Computed values

WC gives ordered Ta0.5Nb0.5P (Pmmn, #59) a DOS near EF (about ±0.2 eV) of 0.617 states/eV per atom. SCAN predicts that TiV2NbSi4 (Pmm2, #25) has a DOS near EF (about ±0.2 eV) of 0.511 states/eV per atom. SevenNet-l3i5 (machine-learned potential) gives PdCoGaAl (P4mm, #99) a G_VRH of 36.49 GPa, a Young's modulus (Voigt–Reuss–Hill average) of 102.6 GPa, an elastic constant C11 of 223.4 GPa, an elastic constant C12 of 151.2 GPa, an elastic constant C13 of 166.8 GPa and an elastic constant C33 of 212.8 GPa. LDA predicts that ordered Hg0.5Mg0.5S (P3m1, #156) has an elastic constant C13 of 52.94 GPa, an elastic constant C33 of 84.74 GPa and an elastic constant C44 of 9.54 GPa. GW (G0W0@PBE) gives Sr2H3NO6 (P-62m, #189) a theoretical E_gap of 6.4 eV. MACE-MPA-0 (machine-learned potential) gives ordered Cd0.5Zn0.5GeO3 (R3, #146) a volume of 11 Å3/atom. GGA-PBE gives Co4MgGe (P-6m2, #187) a DOS near EF (about ±0.2 eV) of 1.702 states/eV per atom, a spin polarization near EF of -61.36 % and a maximum atom-resolved spin moment of 1.411 Bohr magnetons. r²SCAN predicts that Si2GeSn (P3m1) (+3% biaxial strain in the (0001) plane) has a strain energy of 21.56 meV/atom and an average of the two in-plane principal stresses (tension taken as positive) of 4.564 GPa.